First-principles data

Crystal; System; Theory; Remark; Result
Si(111) surface with its remaining dangling bonds terminated by H; reaction GeH4(g) → GeH3* + H* (dissociative adsorption) at two neighbouring top atoms (bare Si and bare Si), 1.15 nm² cell; RPBE//r2SCAN+rVV10; r2SCAN+rVV10 missed its lab check on barriers; "energy barrier measured from the adsorbed state 0.12 eV; apparent activation energy (TS relative to the separated reactants) 0.14 eV; barrier for the reverse reaction 2.31 eV"
bare Si0.5Ge0.5(100), with buckled dimers (p(2×2)); reaction B2H6 → B2H5* + H*, 1.22 nm² cell; r2SCAN+rVV10; "this method missed its lab check on barriers; a lower path may exist; one random arrangement of the alloy; other bonds change too"; "reaction barrier from the adsorbed state 0.14 eV; apparent barrier (transition state vs. separated reactants) -0.27 eV"
a-SiO2 with a surface OH coverage of 4.1 per nm²; reaction OH* + benzotriazole → C6H4N3* + H2O, 1.45 nm² cell; HSE06-D3(BJ)//r2SCAN+rVV10; "r2SCAN+rVV10 missed its lab check on barriers; one patch of a glass that a learned potential made; the slab has a lower form"; "reaction barrier from the adsorbed state 1.45 eV; apparent barrier (transition state vs. separated reactants) -0.10 eV"
α-phase Al2O3(0001) surface after hydroxylation, with an areal density of bridging OH of 15.3 nm⁻²; "reaction O-AlMe2* + H2O → O-AlMe(OH)* + CH4 (co-reactant's ligand exchange; following O-H* + AlMe3 → O-AlMe2* + CH4; the grafted Al is bonded to one O and one OH of the surface), 1.37 nm² cell"; r2SCAN+rVV10; this method missed its lab check on barriers; "energy barrier measured from the adsorbed state 0.51 eV; apparent activation energy (TS relative to the separated reactants) -0.20 eV; reverse barrier from the adsorbed products 1.59 eV"
4H-SiC(0001) slab with every top-layer silicon atom terminated by one hydrogen atom; reaction Si-H* + SiMe3(NMe2) → Si-NMe2* + SiHMe3 (SiMe3(NMe2) = (dimethylamino)trimethylsilane), 0.98 nm² cell; ωB97M-V//r2SCAN+rVV10; "r2SCAN+rVV10 missed its lab check on barriers; on the hexagonally stacked one of this polytype's two terraces"; "reaction barrier from the adsorbed state 3.34 eV; apparent barrier (transition state vs. separated reactants) 2.82 eV"
a-Si3N4 substrate with 4.3 NH2 and 4.3 NH per nm² after the Mo(cht)(CO)3 precursor has reacted to give surface-bound Mo(cht)(CO)2 and free CO; reaction Mo(cht)(CO)2* + H2 → Mo(cht)(CO)2(H2) (which leaves the surface), 1.16 nm² cell; r2SCAN+rVV10; "not checked against measurements; a lower path may exist; its edge-sharing tetrahedra may be unusually reactive; one patch of a glass that a learned potential made; the slab has a lower form"; "reaction barrier from the adsorbed state 1.01 eV; apparent barrier (transition state vs. separated reactants) 0.93 eV"
Mo (110), bare; "reaction Mo(NtBu)2(NMe2)2 → Mo(NtBu)2(NMe2)* + NMe2* (Mo(NtBu)2(NMe2)2 = bis(tert-butylimido)bis(dimethylamido)molybdenum) at a full inhibitor layer of 3-hexyne (bound by hexyne → C6H9* + ½ H2; 3.3 per nm²), 1.54 nm² cell"; optB88-vdW//r2SCAN+rVV10; "not checked against measurements; from a constrained structure, not a true saddle; its electronic state is in doubt"; reaction barrier from the adsorbed state 3.90 eV
bare TiN(100); "reaction IMe → C5H8N2* (in which its C bonds to the surface's N; IMe = 1,3-dimethylimidazol-2-ylidene), 1.16 nm² cell"; r2SCAN+rVV10; this method missed its lab check on barriers; "reaction barrier from the adsorbed state 0.86 eV; apparent barrier (transition state vs. separated reactants) -0.72 eV"
clean GaN(10-10); reaction Hf(NMe2)4 → Hf(NMe2)3* + NMe2* (dissociative adsorption), 0.99 nm² cell; HSE06-D3(BJ)//r2SCAN+rVV10; "r2SCAN+rVV10 missed its lab check on barriers; a higher saddle may lie on the way; crowded by its periodic images; other bonds change too"; "energy barrier measured from the adsorbed state 0.55 eV; apparent activation energy (TS relative to the separated reactants) -4.45 eV; barrier for the reverse reaction 0.10 eV"
Ge(001) surface with a 2×1 surface unit cell and H termination; "reaction Si3H8(g) + H* → SiH3* + Si2H6(g) (exchange with a surface group; the molecule's Si atom gives one of its own H atoms to the leaving group, and takes the surface's) at a surface Ge atom, 2.56 nm² cell"; ωB97M-V//r2SCAN+rVV10 with a CCSD(T) cluster correction; "not checked against measurements; a higher saddle may lie on the way"; "energy barrier measured from the adsorbed state 2.04 eV; apparent activation energy (TS relative to the separated reactants) 1.44 eV; reverse barrier from the adsorbed products 2.21 eV; maximum uphill energy along the full pathway through desorption, from any state to any later one 2.04 eV"
W(110) with 0.9 Cl/nm² on the terrace; etch step *WOCl2 + *Cl → WOCl3(g) (the W is an adatom, and takes Cl from the terrace), 1.13 nm² cell; RPBE//r2SCAN+rVV10; "not checked against measurements; a higher saddle may lie on the way"; "activation barrier 1.19 eV; reverse barrier from the adsorbed products 0.09 eV"
a-HfO2 with a surface OH coverage of 6.7 per nm²; reaction OH* + aniline → NHPh* + H2O, 1.19 nm² cell; rev-vdW-DF2//r2SCAN+rVV10; "r2SCAN+rVV10 missed its lab check on barriers; one patch of a glass that a learned potential made"; "reaction barrier from the adsorbed state 1.00 eV; apparent barrier (transition state vs. separated reactants) -0.18 eV"
fluorinated m-ZrO2(-111) with 18.0 F/nm²; ligand transfer F* + GaCl3 → Cl* + GaFCl2, which hands Cl to a top Zr atom (originally bonded to 5 F and 3 O), 1.33 nm² cell; rev-vdW-DF2//r2SCAN+rVV10; "r2SCAN+rVV10 missed its lab check on barriers; a higher saddle may lie on the way; a lower path may exist; other bonds change too; the barrier may be largely the molecule's release from another site; the starting site has a lower form; the surface is metastable, as it has a lower form"; "energy barrier from the adsorbed state 0.73 eV; energy of the transition state relative to the isolated reactants 0.04 eV; reverse barrier from the adsorbed products 0.27 eV; effective activation energy E_a,eff (largest uphill climb from any state to a later one, desorption included) 1.43 eV"
AlN(0001), with NH2 on three in four of the top Al atoms and NH3 on the rest; reaction Ru(chd)(CO)3 → Ru(chd)(CO)2* + CO (Ru(chd)(CO)3 = tricarbonyl(1,3-cyclohexadiene)ruthenium), 1.00 nm² cell; r2SCAN+rVV10; "this method missed its lab check on barriers; the polar slab has an unscreened field"; "reaction barrier from the adsorbed state 2.12 eV; apparent barrier (transition state vs. separated reactants) 1.49 eV"